PET-OMat-S (machine-learned potential) gives potassium aluminium molybdate (P3̄m1, #164) (-2.4% biaxial strain in the (0001) plane) a ΔE vs. the undeformed cell of 9.586 meV/atom and a half-trace of the in-plane stress tensor (compression negative) of -3.775 GPa.
r²SCAN predicts that GeSi2 (P-3m1) (-1.2% biaxial strain in the (0001) plane) has a ΔE vs. the undeformed cell of 4.180 meV/atom and a half-trace of the in-plane stress tensor (compression negative) of -2.712 GPa.